Calculated properties

Compound  Symmetry  System  Functional  Remark  Result  experiment
Cd2ZnSe3  Imm2  point defect Cu_Cd, 1 in every 10 substituted  r²SCAN  -  a 4.159 Å; cell parameter along the b axis 12.57 Å; unit-cell parameter c 5.972 Å; ⟨dNN⟩ (dopant site, 4-fold coordination) 2.424 Å; lattice volume change on a per-atom basis -2.336 %  -
ScRhIn5  P4/mmm  Y substituting for Sc, 1 in 4  r²SCAN  -  a 4.584 Å; unit-cell parameter c 7.345 Å; ⟨dNN⟩ (dopant site, 12-fold coordination) 3.220 Å; lattice volume change on a per-atom basis 1.210 %  -
Al3B4N7  R3m  point defect C_N (site 2 of 7), 4.76% C-doped  r²SCAN  -  a 2.820 Å; unit-cell parameter c 48.20 Å; ⟨dNN⟩ (dopant site, 4-fold coordination) 1.791 Å; lattice volume change on a per-atom basis 0.675 %  -
stannite Cu2HgSiTe4  -  point defect Ga_Hg, 1 in every 5 substituted  r²SCAN  -  a 6.141 Å; unit-cell parameter c 11.85 Å; ⟨dNN⟩ (dopant site, 4-fold coordination) 2.742 Å; lattice volume change on a per-atom basis -0.215 %  -
Mg2Au4AgZn  P4/mmm  point defect Cu_Mg (14-fold site), 1 in every 8 substituted  r²SCAN  doubtful: the k-mesh, or the interpolation on it, may be too coarse  a 4.303 Å; unit-cell parameter c 7.234 Å  -
NaAlSi  P4/nmm  -  r²SCAN  -  a 4.106 Å; unit-cell parameter c 7.304 Å  a = 4.122, c = 7.363 Å (anti-PbFCl type, single crystal, single-crystal XRD)
Ga2NAs  R3m  -  r²SCAN  -  a 3.595 Å; unit-cell parameter c 17.99 Å  -
Fe10GaAl5  C2  -  r²SCAN  -  a 10.41 Å; cell parameter along the b axis 9.304 Å; unit-cell parameter c 4.663 Å  -
Ti3Pd5  P4/mmm  point defect Cd_Pd (next to 5 Pd and 5 Ti), 10% Cd-doped  r²SCAN  -  a 3.291 Å; unit-cell parameter c 11.56 Å; ⟨dNN⟩ (dopant site, 10-fold coordination) 2.818 Å; lattice volume change on a per-atom basis 1.959 %  -
Ruddlesden-Popper Sr2SnO4  I4/mmm  -  HSE06  -  a 4.059 Å; unit-cell parameter c 12.61 Å; calculated density 5.720 g/cm³; average distance from each atom to its closest neighbor 2.144 Å; mean Sr–neighbor distance (9 nearest neighbors) 2.765 Å  a = 4.052, c = 12.58 Å (K2NiF4 type)
TiCuAl  Amm2  -  r²SCAN  -  a 8.068 Å; cell parameter along the b axis 5.055 Å; unit-cell parameter c 8.534 Å  -
KGeTe3  P-1  -  HSE06  -  a 7.382 Å; cell parameter along the b axis 7.943 Å; unit-cell parameter c 7.978 Å; calculated density 4.350 g/cm³; average distance from each atom to its closest neighbor 2.772 Å; shortest interatomic distance 2.531 Å  -